Computed values

Q: What does PBEsol give for boron on the arsenic site in ZB indium(III) arsenide (charge state -2) (remark: the host's gap nearly or wholly closes in this functional)?
A: The B self-force constant (same in all directions) is 11.0 eV/Å².

Q: What does r2SCAN give for interstitial B in 3C-SiC (space group F-43m) (charge +1)?
A: The B self-force constant along the softest principal axis is 9.6 eV/Å², the intermediate principal on-site spring constant k_mid of boron is 22.5 eV/Å² and the on-site force constant of B along the stiffest direction is 22.5 eV/Å².

Q: What does HSE06 give for B on C's site in C (space group Fd-3m) (charge -1)?
A: The B self-force constant (same in all directions) is 43.6 eV/Å².

Task: estimate the HSE06 result for boron on the nitrogen site in wurtzite gallium(III) nitride (space group P6₃mc) (q = +4, off-site relaxation to a geometry resembling B_i + neighboring vacancy) (remark: from a small supercell, whose images affect the defect strongly; the force constants are rough).
Answer: B self-force constant along the softest principal axis 16.5 eV/Å², intermediate principal on-site spring constant k_mid of boron 34.4 eV/Å² and on-site force constant of B along the stiffest direction 35.6 eV/Å²